Computed values

## the gas-phase reaction SiF3(Me-amd) → SiF3 + Me-amd, Me-amd: N,N'-dimethylacetamidinato
CCSD(T)//PBE0-D3(BJ) results
remark: not checked against measurements; the program warned about an electronic state
BDE at 298 K: 475.9 kJ/mol

## gas-phase reaction AlBr3(OMe2) → AlBr3 + Me2O
ωB97M(2)//PBE0-D3(BJ) results
remark: this method missed its lab check
BDE at 298 K: 131.5 kJ/mol

## gas-phase reaction Co(CO)2(NO)(thf) → Co(CO)(NO)(thf) + CO, thf: tetrahydrofuran
PBE0-D3(BJ) results
remark: this method missed its lab check; the functionals disagree widely
BDE at 298 K: 115.7 kJ/mol
reaction entropy at 298 K and 1 bar: 148 J/(mol K)

## the gas-phase reaction ScCp2(OEt) → ScCp2 + OEt
ωB97M-V//PBE0-D3(BJ) in PySCF results
remark: not checked against measurements; unsure, as CCSD(T) disagrees
BDE at 298 K: 424.4 kJ/mol

## the gas-phase reaction V(NtBu)(OH)3 → V(NtBu)(OH)2 + OH
PBE0-D3(BJ) results
remark: not checked against measurements
BDE at 298 K: 380.9 kJ/mol
reaction entropy at 298 K and 1 bar: 186 J/(mol K)

## the gas-phase reaction Si(NMe2)3(Me-amd) → Si(NMe2)3 + Me-amd, Me-amd: N,N'-dimethylacetamidinato
ωB97M-V//PBE0-D3(BJ) results
remark: not checked against measurements
BDE at 298 K: 423.4 kJ/mol
G(products) − G(reactants) at 298 K and 1 bar: 354 kJ/mol
G(products) − G(reactants) at 500 K and 1 bar: 307 kJ/mol
G(products) − G(reactants) at 700 K and 1 bar: 260 kJ/mol

## gas-phase reaction BiH2(SiMe3) → BiH2 + SiMe3
r2SCAN-D4//PBE0-D3(BJ) results
remark: not checked against measurements
BDE at 298 K: 212.2 kJ/mol

## gas-phase reaction BH3(OMe2) → BH3 + Me2O
ωB97M(2)//PBE0-D3(BJ) results
remark: this method missed its lab check
BDE at 298 K: 83.2 kJ/mol

## gas-phase reaction Ni(CO)3(NCMe) → Ni(CO)3 + MeCN, NCMe: acetonitrile
ωB97M-V//PBE0-D3(BJ) results
remark: this method missed its lab check; unsure, as CCSD(T) disagrees
BDE at 298 K: 48.5 kJ/mol
G(products) − G(reactants) at 298 K and 1 bar: 8 kJ/mol
G(products) − G(reactants) at 500 K and 1 bar: -22 kJ/mol
G(products) − G(reactants) at 700 K and 1 bar: -52 kJ/mol

## gas-phase reaction IrI3 → IrI2 + I
CCSD(T)//PBE0-D3(BJ) results
remark: not checked against measurements; a ground state's spin is unsure; spin-orbit coupling is treated only roughly; the program warned about an electronic state
BDE at 298 K: 115.6 kJ/mol

## gas-phase reaction Ni(allyl)2 → Ni(allyl) + allyl
ωB97M(2)//PBE0-D3(BJ) results
remark: not checked against measurements; far from the other functionals
BDE at 298 K: 418.1 kJ/mol

## gas-phase reaction ZnCl(OAc) → ZnCl + OAc
ωB97M-V//PBE0-D3(BJ) results
remark: not checked against measurements
BDE at 298 K: 431.0 kJ/mol
G(products) − G(reactants) at 298 K and 1 bar: 382 kJ/mol
G(products) − G(reactants) at 500 K and 1 bar: 347 kJ/mol
G(products) − G(reactants) at 700 K and 1 bar: 312 kJ/mol

## the gas-phase reaction Y(NHMe)3 → Y(NHMe)2 + NHMe
ωB97M(2)//PBE0-D3(BJ) results
remark: not checked against measurements
BDE at 298 K: 362.5 kJ/mol

## the gas-phase reaction YCp2(SiH3) → YCp2 + SiH3
r2SCAN-D4//PBE0-D3(BJ) results
remark: not checked against measurements
BDE at 298 K: 256.7 kJ/mol

## gas-phase reaction TiEtCl3 → TiEtCl2 + Cl
r2SCAN-D4//PBE0-D3(BJ) results
BDE at 298 K: 434.8 kJ/mol

## gas-phase reaction Al(mmp)3 → Al(mmp)2 + mmp, mmp: 1-methoxy-2-methyl-2-propoxo
PBE0-D3(BJ) results
remark: not checked against measurements
BDE at 298 K: 491.2 kJ/mol
reaction entropy at 298 K and 1 bar: 217 J/(mol K)

## the gas-phase reaction Mn(EtCp)2 → Mn(EtCp) + EtCp
ωB97M(2)//PBE0-D3(BJ) results
remark: not checked against measurements; the functionals disagree widely; far from the other functionals; a ground state's spin is unsure
BDE at 298 K: 402.5 kJ/mol

## gas-phase reaction SiCl2 → SiCl + Cl
ωB97M-V//PBE0-D3(BJ) results
BDE at 298 K: 443.6 kJ/mol
G(products) − G(reactants) at 298 K and 1 bar: 408 kJ/mol
G(products) − G(reactants) at 500 K and 1 bar: 383 kJ/mol
G(products) − G(reactants) at 700 K and 1 bar: 358 kJ/mol

## the gas-phase reaction Nb(NtBu)I3 → Nb(NtBu)I2 + I
ωB97M-V//PBE0-D3(BJ) results
remark: not checked against measurements; unsure, as CCSD(T) disagrees
BDE at 298 K: 283.4 kJ/mol
G(products) − G(reactants) at 298 K and 1 bar: 234 kJ/mol
G(products) − G(reactants) at 500 K and 1 bar: 199 kJ/mol
G(products) − G(reactants) at 700 K and 1 bar: 163 kJ/mol

## the gas-phase reaction SnMe2F2 → SnMe2F + F
ωB97M(2)//PBE0-D3(BJ) results
BDE at 298 K: 508.8 kJ/mol

## gas-phase reaction AlBr3(NMe3) → AlBr3 + NMe3
PBE0-D3(BJ) results
remark: this method missed its lab check
BDE at 298 K: 175.5 kJ/mol
reaction entropy at 298 K and 1 bar: 177 J/(mol K)

## gas-phase reaction ZnMe2(NH3) → ZnMe2 + NH3
r2SCAN-D4//PBE0-D3(BJ) results
remark: not checked against measurements
BDE at 298 K: 28.1 kJ/mol

## gas-phase reaction IrCp(CO)(NH3) → IrCp(CO) + NH3
ωB97M(2)//PBE0-D3(BJ) results
remark: not checked against measurements; a ground state's spin is unsure
BDE at 298 K: 164.5 kJ/mol

## gas-phase reaction MnCp(CO)2(py) → MnCp(CO)2 + pyridine, py: pyridine
PBE0-D3(BJ) results
remark: this method missed its lab check; a ground state's spin is unsure
BDE at 298 K: 113.6 kJ/mol
reaction entropy at 298 K and 1 bar: 203 J/(mol K)